First-principles data

crystal, space group, method, hole eff. mass (directional harmonic avg.) [m₀]
SrMgZn2H4F4, #65, mBEEF, 1.754